{"compound": "Sb₂SeTe₂", "system": "2D form, -0.8% biaxial strain in its plane", "method": "r²SCAN", "remark": "doubtful", "electron affinity [eV]": 3.9}